harmonic transition-state theory on rev-vdW-DF2 gives HCOOH* dissociation to CHOH* + O* on Cl/Mo(110) with 8.9 Cl atoms/nm² (1.12 nm² cell) (remark: this method missed its lab check on clean surfaces' barriers; the layer rearranges into a higher form than its reference, and a lower one may exist) a log10 of the forward rate constant in s⁻¹ (200 °C) of 5.0, a log10 of the forward rate constant in s⁻¹ (300 °C) of 5.9, a log10 of the forward rate constant in s⁻¹ (400 °C) of 6.5 and a log10 of the backward rate constant in s⁻¹ (300 °C, per site at unit coverages) of 3.5.
harmonic transition-state theory on r2SCAN+rVV10//rev-vdW-DF2 gives the reaction RuO2* → RuO* + O* on Ru(0001) precovered with 3.9 CO per nm² (1.02 nm² cell) (remark: the same calculation in rev-vdW-DF2 missed its lab check on clean surfaces' barriers) a log10 of the forward rate constant in s⁻¹ (200 °C) of 7.4, a log10 of the forward rate constant in s⁻¹ (300 °C) of 8.3, a log10 of the forward rate constant in s⁻¹ (400 °C) of 8.9 and a log10 of the backward rate constant in s⁻¹ (300 °C, per site at unit coverages) of 3.1.